First-principles data

compound & system & theory & remark & shift of the top interface's electron barrier from the stoichiometric interface's [eV] \\
\hline
ferroelectric Pca2_1 Hf0.5Zr0.5O2(001) film sandwiched between Ti-terminated TiN(111) electrodes under short-circuit conditions & 8 cation planes thick, ordered alloy, rock-salt TiN strained to fit the film, abrupt single-domain model, polarization counted from cubic fluorite, with 1/2 O added and 1/2 H added for each outermost cation at its top interface, polarized toward the top interface & LDA on r2SCAN+rVV10 geometries & not checked against measurements; the reference film became distorted at an interface & 0.60 \\
RuAl/Hf0.5Zr0.5O2/RuAl capacitor (polar Pca2_1 (001) film, (110) electrodes, short-circuited) & 8 cation layers, ordered alloy, CsCl-structure RuAl lattice-matched to the film, abrupt monodomain, P measured from cubic fluorite, top interface with an extra 1/2 O per outermost cation, polarization directed away from the top interface & LDA on r2SCAN+rVV10 geometries & not checked against measurements & 0.02 \\